LC-ωPBE-D3(BJ)/SMD//B3LYP-D4 predicts that the aqueous cleavage of the Ge-N bond of Ge(OH)3-NHGeH3 (a cluster model of germanium oxynitride) by H2O2 (keeping its O-O bond) (3 further explicit waters, etchant at 1 mol/L, associative path) (remark: this method missed its lab check) has a ΔGRC relative to isolated reactants (T = 25 °C) of 20.9 kJ mol⁻¹, a first transition-state Gibbs energy referenced to infinitely separated reactants (germanium–oxygen bond formation and 2 hydrogen transfers, 25 °C) of 51.9 kJ mol⁻¹, a Gibbs free energy of the first intermediate (adduct) relative to the separated reactants at 25 °C of 0.5 kJ mol⁻¹, a ΔG(TS2) vs. separated reactants (Ge–O formation, 3 H transfers, 25 °C) of 52.6 kJ mol⁻¹, a ΔG of the second intermediate vs. separated reactants (adduct, 25 °C) of 27.4 kJ mol⁻¹ and a ΔG(separated reactants → Ge-O cleavage TS3) at 25 °C of 34.5 kJ mol⁻¹.